Computed values

crystal & symmetry & system & functional & remark & result \\
\hline
PtCu4 & I4/m & - & DFT (PBEsol) & - & density of states within about 0.2 eV of the Fermi level 0.336 states/eV per atom; shear modulus (Hill average) 57.33 GPa; Young's modulus (Hill average) 156.3 GPa; elastic constant C11 252.8 GPa; elastic constant C12 149.2 GPa; elastic constant C13 169.7 GPa \\
CaIn$_{2}$Ge$_{2}$ & P-3m1 & (11-20) surface plane, 4.4 Å thick layer & r2SCAN+D3(BJ)-ATM & - & ionization potential 4.45 eV \\
Mo2GaC MAX phase & P63/mmc & Pt substituting for Mo, 1 in 16 & DFT (r2SCAN) & - & density of states within about 0.4 eV of the Fermi level 0.527 states/eV per atom \\
DyOs$_{2}$Si$_{2}$ & I4/mmm & - & PBEsol+SOC & - & density of states within about 0.4 eV of the Fermi level 1.390 states/eV per atom; largest spin moment on one atom 4.590 μB; largest orbital moment on one atom, in size 2.577 μB \\
Li$_{2}$VGeO$_{5}$ & P4/nmm & - & hybrid DFT (HSE06) & doubtful & theoretical widest gap near the Fermi level 3.501 eV \\
Y$_{4}$Ru$_{3}$Rh & P4/mmm & neutral Ru vacancy (site 1 of 3), 32-atom supercell & hybrid DFT (HSE06) & - & density of states within about 0.4 eV of the Fermi level 0.512 states/eV per atom \\
Ti$_{2}$Rh$_{4}$Ni$_{2}$B & I4/mmm & - & DFT (r2SCAN) & - & density of states within about 0.2 eV of the Fermi level 0.638 states/eV per atom \\
Ca$_{3}$PdCu & P2$_{1}$/m & (010) surface plane, 6.3 Å thick layer & HSE12s+SOC & - & density of states within about 0.2 eV of the Fermi level 0.523 states/eV per atom \\
YbPt$_{3}$ & Pm-3m & Pt-site Ir, substitution level 1/24 & DFT (PBEsol) & - & lattice constant a 4.036 Å; mean distance from the doped site to its 12 nearest neighbours 2.840 Å; change in volume per atom -0.248 % \\
Ca$_{3}$Au$_{2}$AgIn$_{3}$ & P-62m & - & r2SCAN+SOC & doubtful: it includes the strain energy of another functional's geometry & formation energy -0.67 eV per atom \\
Sc3NiGa3Si2 & P31m & neutral Sc vacancy, 27-atom cell, from the pure elements & hybrid DFT (HSE06) & doubtful: it includes the strain energy of another functional's geometry & formation energy 2.67 eV \\
CaPtCuGa$_{2}$ & I-4m2 & (100) surface plane, 6.2 Å thick layer & vdW-DF-cx & - & work function 3.44 eV \\
HgPtCl$_{6}$ & C2/m & atomically thin sheet, 3-layer slab & SCAN+rVV10 & - & electron affinity 5.41 eV \\
Ta2GaC MAX phase & P63/mmc & As substituting for Ga, 1 in 8 & hybrid DFT (HSE06) & - & density of states within about 0.4 eV of the Fermi level 0.316 states/eV per atom \\
AsS$_{2}$ & P2$_{1}$ & S-site Ge (site 1 of 8), substitution level 1/16 & HSE06+D3 & - & lattice constant a 7.167 Å; lattice constant b 10.32 Å; lattice constant c 8.130 Å; mean distance from the doped site to its 2 nearest neighbours 2.557 Å; change in volume per atom 1.156 % \\
Mg2ZrTi & P4mm & (110) surface, 6.3 Å film & DFT (LDA) & - & work function 3.64 eV \\